{"compound": "Sr2TiMnO6", "space_group": "P4/mmm", "system": "on the lattice of Ca2TiMnO6", "method": "PBEsol", "theoretical E_gap [eV]": 0.0}
{"compound": "cubic CoMn7", "space_group": "Im-3m", "method": "LDA", "remark": "doubtful", "mean atomic volume [Å³/atom]": 10}